Compound  Symmetry  Theory  Volume [Å³ per atom]
tetragonal In2GeTe  P-4m2  r2SCAN+rVV10  32.2
tetragonal Y5ON4  I4/m  r²SCAN  14.4